{"formula": "TiRhP", "sg": "P-62m, #189", "xc": "DFT (r2SCAN)", "volume [Å³/atom]": 13.7}
{"formula": "BaRaSe2", "sg": "Pmmm", "case": "3 + 3 superlattice", "xc": "GAM", "volume [Å³/atom]": 40.4}
{"formula": "VPb2Br6", "sg": "C2/m, #12", "xc": "LDA+U", "remark": "doubtful", "mean electron mass [m_e]": 0.65}
{"formula": "MoSeTe", "sg": "R3m, #160", "case": "under biaxial strain of +3% in the (0001) plane, other dimensions fixed", "xc": "HSE12", "calculated band gap [eV]": 1.00}
{"formula": "Be2Cd2SeTe3", "sg": "Fmm2, #42", "xc": "DFT-PBEsol", "volume [Å³/atom]": 26.2}
{"formula": "Fr2MgH4", "sg": "I4/mmm, #139", "xc": "DFT-PBEsol", "hole mass (harmonic mean over directions) [m_e]": 0.820, "shear modulus (Hill average) [GPa]": 13.48, "Young's modulus (Hill average) [GPa]": 32.04, "elastic constant C11 [GPa]": 37.87, "elastic constant C12 [GPa]": 11.91}
{"formula": "Ba2PtAu", "sg": "Amm2, #38", "case": "at p = 3 GPa", "xc": "DFT-PBEsol", "lowest optical phonon at the zone centre (negative if imaginary) [cm⁻¹]": 55.61}
{"formula": "KNaLiP", "sg": "R3m, #160", "xc": "DFT-PBEsol", "elastic constant C44 [GPa]": 6.82, "Poisson's ratio (Hill average)": 0.229, "longitudinal speed of sound in a polycrystal [km/s]": 4.592, "transverse speed of sound in a polycrystal [km/s]": 2.722, "elastic Debye temperature [K]": 303.7}
{"formula": "MgTe", "sg": "R-3m, #166", "case": "[11-20] axis strained by +2%, remaining dimensions unchanged", "xc": "HSE06+D3", "mean distance to the nearest neighbour [Å]": 2.790, "shortest distance from Te to its first shell of neighbours [Å]": 2.790, "longest distance from Te to its first shell of neighbours [Å]": 2.877}
{"formula": "ZrSi", "sg": "Fm-3m", "xc": "MS2", "density of states within about 0.2 eV of the Fermi level [states/eV per atom]": 0.236, "mean Fermi velocity [10⁵ m/s]": 4.529, "energy relative to the Cmcm structure [meV/atom]": 260.9}
{"formula": "CdGaAsSe", "sg": "R3m, #160", "case": "at the lattice parameters of CdGaAsS", "xc": "evGW0@r²SCAN", "calculated smallest direct gap [eV]": 1.684}
{"formula": "Ta2Cu2In", "sg": "I4/mmm", "xc": "PET-OMAD-S (machine-learned potential)", "energy of formation [eV/atom]": 0.11}